First-principles data

lead polonide in Fm-3m by r²SCAN+rVV10 => shear modulus 25 GPa, Young's modulus 63 GPa
MoBa2O4 in Immm by r²SCAN+U => shear modulus 60 GPa, Young's modulus 154 GPa